r2SCAN+rVV10 run on P21/c ZrO2 with 6.25% of the cations replaced by Mn, charge-balanced by O vacancies at 3.12% site concentration, stress-free, one quasi-random Zr30Mn2O62 cell finished: Mn effective coordination number = 5.6, average bond length of Mn = 2.163 Å, Zr effective coordination number = 6.6, average bond length of Zr = 2.135 Å, O effective coordination number = 3.4, average bond length of O = 2.138 Å
r2SCAN+rVV10 run on tetragonal (P42/nmc) HfO2 with Mn on 3.12% of the cation sites and compensating vacancies on 1.56% of the O sites, stress-free, one quasi-random Hf31MnO63 cell finished: Mn effective coordination number = 4.9, average bond length of Mn = 2.138 Å, Hf effective coordination number = 6.6, average bond length of Hf = 2.132 Å, O effective coordination number = 3.3, average bond length of O = 2.133 Å
r2SCAN+rVV10 run on P21/c Hf0.5Zr0.5O2 with 9.38% of the cations replaced by Mn, charge-balanced by O vacancies at 4.69% site concentration, stress-free, one quasi-random Zr15Hf14Mn3O61 cell finished: Mn effective coordination number = 5.7, average bond length of Mn = 2.160 Å, Hf effective coordination number = 6.5, average bond length of Hf = 2.113 Å, Zr effective coordination number = 6.5, average bond length of Zr = 2.134 Å